{"compound": "the reaction Ru(CH2CHCHCH2)(PhEt)* → Ru(CH2CHCCH2)(PhEt)* + H* on Ru(10-15) precovered with 5.9 CO per nm²", "system": "1.69 nm² cell, PhEt: ethylbenzene", "method": "harmonic transition-state theory on r2SCAN+rVV10//rev-vdW-DF2", "remark": "the same calculation in rev-vdW-DF2 missed its lab check on clean surfaces' barriers; an adsorbed state may be short-lived; may be too fast, as any rise to the separated fragments isn't counted", "log10 of the forward rate constant in s⁻¹ (200 °C)": 6.7, "log10 of the forward rate constant in s⁻¹ (300 °C)": 7.8, "log10 of the forward rate constant in s⁻¹ (400 °C)": 8.5}
{"compound": "RhCl₃(ads) → RhCl₂(ads) + Cl(ads) on Rh(111) at a NH precoverage of 7.9 nm⁻²", "system": "supercell area of 1.01 nm²", "method": "harmonic transition-state theory on optB88-vdW//rev-vdW-DF2", "remark": "the same calculation in rev-vdW-DF2 missed its lab check on clean surfaces' barriers; the layer rearranges into a higher form than its reference, and a lower one may exist; may be too fast, as any rise to the separated fragments isn't counted", "log10 of the forward rate constant in s⁻¹ (200 °C)": 9.3, "log10 of the forward rate constant in s⁻¹ (300 °C)": 10.0, "log10 of the forward rate constant in s⁻¹ (400 °C)": 10.4, "log10 of the reaction probability per collision from the gas (300 °C, if the layer doesn't block it)": 0.0}
{"compound": "MoCl₄(ads) → MoCl₃(ads) + Cl(ads) on Mo(110) at a C₂H₅ precoverage of 3.6 nm⁻²", "system": "supercell area of 1.12 nm²", "method": "harmonic transition-state theory on rev-vdW-DF2", "remark": "this method missed its lab check on clean surfaces' barriers; it may split as it lands; may be too fast, as any rise to the separated fragments isn't counted; further bonds break past the saddle", "log10 of the forward rate constant in s⁻¹ (200 °C)": 11.1, "log10 of the forward rate constant in s⁻¹ (300 °C)": 11.5, "log10 of the forward rate constant in s⁻¹ (400 °C)": 11.7}
{"compound": "the reaction Ir(acac)3* → Ir(acac)2* + acac* on Ir(211) precovered with 2.2 B per nm²", "system": "1.82 nm² cell, acac: acetylacetonate", "method": "harmonic transition-state theory on r2SCAN+rVV10//rev-vdW-DF2", "remark": "the same calculation in rev-vdW-DF2 missed its lab check on clean surfaces' barriers; DFT didn't follow the whole path; may be too fast, as any rise to the separated fragments isn't counted", "log10 of the forward rate constant in s⁻¹ (200 °C)": 4.6, "log10 of the forward rate constant in s⁻¹ (300 °C)": 5.9, "log10 of the forward rate constant in s⁻¹ (400 °C)": 6.8, "log10 of the reaction probability per collision from the gas (300 °C)": 0.0}